Computed values

CdSnCl4, sheet by DFT-PBE => EA 3.8 eV
lead oxide (PbO), 2D form, biaxial strain ε$_∥$ = +1.5% by TPSS => EA 1.9 eV
Al$_2$SeS, 2D form, biaxial strain ε$_∥$ = +6% by DFT-PBEsol => EA 4.2 eV
WSeTe, sheet, +1.6% biaxial strain in its plane by HSE06@PBE (remark: doubtful) => EA 3.8 eV
Sb$_2$S$_3$, 2D form by BLYP => EA 4.9 eV
SnS2, sheet by HSE06@PBE => EA 4.8 eV
Sn$_2$SO, 2D form, biaxial strain ε$_∥$ = -1% by RPBE (remark: doubtful) => EA 3.4 eV
Ge$_2$SiP$_3$, 2D form, biaxial strain ε$_∥$ = +4.5% by HSE06@PBE => EA 4.1 eV
GeS, sheet by DFT-PBE => EA 3.3 eV
PtSSe, 2D form by LDA+SOC (remark: doubtful) => EA 5.0 eV
cesium fluoride (CsF), 2D form by HSE06@PBE => EA 0.7 eV
Sc$_2$Se$_2$Te, 2D form by DFT-HSE06 (remark: doubtful) => EA 4.5 eV
NbSeI$_2$, 2D form by DFT-PBEsol => EA 4.6 eV
HfSTe, 2D form, biaxial strain ε$_∥$ = +2% by MS2 (remark: doubtful) => EA 4.7 eV
MoSSe, 2D form by DFT-PBEsol (remark: doubtful) => EA 3.6 eV
HfSSe, 2D form by DFT-r2SCAN => EA 5.0 eV